Simulation summary

According to learned potential, on a structure that it relaxed and DFT didn't, the (10-17) surface plane of NiPt2Te2 (R-3m, No. 166) has a H adsorption energy from a machine-learned potential (geometry optimized with that potential, not DFT) of -0.05 eV.

According to r2SCAN+rVV10, CsBiTe2 (R-3m, No. 166) has a magnetic moment per atom of 0.00 μB per atom.

At the r²SCAN level, the (11-26) surface plane of SnTe3 (R-3m, No. 166) shows a work function φ of 4.57 eV.

According to r2SCAN+rVV10, MnIn23As8Se23Br (Cm, No. 8) has a D_calc of 5.29 g/cm3, a ΔE vs. competing phases of 42 meV/atom, a crystal binding energy relative to isolated atoms of 3.28 eV atom⁻¹ and an electronic density of states at the Fermi level N(E_F) of 0.00 per eV per atom.

At the the study of doping limits (r2SCAN, against HSE06's band edges) level, CaPbSn2O6 (Pmc2_1, No. 26) shows a lowest Fermi level attainable by p-type doping, referenced to the VBM of 0.66 eV and an n-type doping limit (E_CBM − E_F) of 0.30 eV.

At the HSE level, nickelous sulfate (Cmcm, No. 63) shows a computed band gap E_g of 5.05 eV.

At the r2SCAN+rVV10 level, KRhSb (P4/nmm) shows a G of 15 GPa and a Young's modulus of 35 GPa.

According to G₀W₀@r2SCAN, with the vacuum from r2SCAN, the (001) surface plane of SrBe2N2 (I4/mcm, No. 140) (remark: about 2.5 eV more on a face of like energy) has a G₀W₀ ionisation potential (IP) of 2.48 eV and an electron affinity χ at the G_0W_0 level of -1.09 eV.